Calculated properties

MnNiTl₂O₆ (R3) / r²SCAN+U / ρ 8.72 g/cm³ / energy above the lowest-energy combination of other phases 74 meV atom⁻¹
TiLi₄O₄ (Cmcm) / r²SCAN / electronic contribution to the dielectric constant 3.10 / lowest optical phonon frequency 111 cm-1 / maximum zone-center phonon frequency with LO-TO splitting 860 cm-1 / vibrational frequency of lithium moving in phase with its own copies 450 cm-1
Pd₂LaSiP (I4mm) / linear response in PBEsol / electron-phonon coupling strength 0.36
orthorhombic TiCaO₃ (Pnma) / r²SCAN+U / net spin moment 0.0 μ_B/atom